Simulation summary

Zn3In2Se6 (Cm) / HSE06 / calculated lowest direct bandgap 1.80 eV
ScBiSe<sub>3</sub> (#62) / HSE06 / calculated lowest direct bandgap 1.78 eV / calculated band gap including spin-orbit coupling 1.29 eV
Al<sub>2</sub>CTe (#122) / r2SCANh / calculated lowest direct bandgap 1.55 eV / calculated band gap including spin-orbit coupling 1.43 eV / density ρ 4.33 g/cm^3 / E<sub>hull</sub> (compound itself excluded from the hull) 106 meV per atom
Mg2TaN3 (Cmc21) / HSE06 / calculated lowest direct bandgap 4.40 eV / density ρ 5.71 g/cm^3 / E<sub>hull</sub> (compound itself excluded from the hull) 60 meV per atom
ordered MgTe<sub>0.8</sub>S<sub>0.2</sub> (#119) / HSE06 / calculated lowest direct bandgap 3.06 eV
NbS<sub>2</sub>Br<sub>2</sub> (#12) / HSE06 / calculated lowest direct bandgap 2.35 eV
ZrTeS (#156) / HSE06 / calculated lowest direct bandgap 0.85 eV
pyrochlore cadmium pyrotantalate / HSE06 / calculated lowest direct bandgap 4.09 eV / calculated band gap including spin-orbit coupling 3.63 eV; vs lab value: band gap 3.35 eV
KLaSiSe4 (P21) / HSE06 / calculated lowest direct bandgap 3.22 eV / calculated band gap including spin-orbit coupling 3.03 eV
Ag3TaSe4 (P-43m) / HSE06 / calculated lowest direct bandgap 2.95 eV
Bi<sub>2</sub>Sb<sub>2</sub>Te<sub>3</sub>Se<sub>3</sub> (#160) / HSE06 / calculated lowest direct bandgap 0.54 eV / calculated band gap including spin-orbit coupling 0.06 eV
ordered AgTe<sub>1.5</sub>S<sub>0.5</sub> (#9) / HSE06 / calculated lowest direct bandgap 0.60 eV / calculated band gap including spin-orbit coupling 0.32 eV